Calculated properties

According to rev-vdW-DF2, solid Ti(C15H28N3)(NMe2)3 (C15H28N3 has SMILES CN(C)C(=NC1CCCCC1)[N-]C1CCCCC1) (molecular solid, space group: P21/c, formula units per primitive cell: 4) has a mean Ti–N bond distance of 2.029 Å, a smallest intermolecular H–H separation of 2.08 Å, an intermolecular d_min(C···H) of 2.81 Å and a smallest intermolecular C–C separation of 3.62 Å.